Calculated properties

crystal; space group; method; remark; incompressibility [GPa]
rhombohedral Cd4 Hg4 S1 Se4 Te3; R3m, no. 160; Stillinger-Weber (force field); -; 49
trigonal B1 C2 Nb1 V2; P3m1, no. 156; MACE-MPA-0 (machine-learned potential); -; 297
cubic C4 Nb3 Ti1; Pm-3m, no. 221; r2SCAN; -; 302
rhombohedral In2 Nb1 O6 V1; R-3, no. 148; PET-OMat-S (machine-learned potential); doubtful: it relaxed to a cell whose proportions differ from the given one's by over 8%; 113
W2MoSi6; C222; PET-OMAD-S+D3(BJ) (machine-learned potential); -; 228
Li3AgPd2H4; Amm2; PBE; doubtful: it relaxed to a cell whose proportions differ from the given one's by over 8%; 55
CdZnO2; P3m1; LDA; -; 128
hexagonal Ge1 La1 Ru3 Si1; P6_3/mmc, no. 194; PET-OMAD-S (machine-learned potential); -; 171
rhombohedral Ge1 Sb2 Se2 Te2; R3m, no. 160; rev-vdW-DF2; -; 39
hexagonal Cl6 Cs1 Ni2 Rb1; P-6m2, no. 187; PBE; -; 15
ScTaB2; Pmn21; PET-OMat-S (machine-learned potential); -; 185
monoclinic Al1 As2 Ga1 In4 P4; Cm, no. 8; PET-OMAD-S (machine-learned potential); -; 65
SnSiGe2; P-4m2; GFN1-xTB (tight binding); -; 73
triclinic Ge3 N4 O2 Si1; P1, no. 1; SevenNet-l3i5 (machine-learned potential); -; 92
monoclinic Al5 In1 N6; Cm, no. 8; PET-MAD-S 1.6 (machine-learned potential); -; 187
monoclinic ordered Mg0.5Zn0.5Cl2; C2/m, no. 12; PBE+D3(BJ); -; 23